Computed values

orthorhombic Ru2Ti3Al in Amm2, no. 38
functional: PET-OMat-S (machine-learned potential)
E_form: -0.56 eV atom⁻¹

Zr2InAl in P4/mmm
functional: DFT-PBEsol
Debye temperature derived from elastic moduli: 352.3 K